Computed values

| Compound | Case | Functional | Remark | Result |
|---|---|---|---|---|
| wet-etch step in which aqueous F⁻ breaks the Si-O bond of the SiO2 cluster model Si(OSiH3)3-OH | associative pathway, 3 additional explicit waters, etchant concentration 1 mol/L | LC-ωPBE-D3(BJ)/SMD//B3LYP-D4 | this method missed its lab check; the change with temperature is unreliable | base-10 logarithm of the per-bond Eyring rate in s⁻¹ at 80 °C and an etchant concentration of 1 mol L⁻¹ -4.0 |
| AlH2Cp adsorbed on Al/Ru-terminated RuAl(110) | - | rev-vdW-DF2 | this method missed its lab check; an adsorbate's ring lies on the surface, and has nearly left its metal | formation energy (against AlH2Cp(g)) -4.31 eV; formation energy relative to Al(s), CH4(g) and H2(g) 2.27 eV |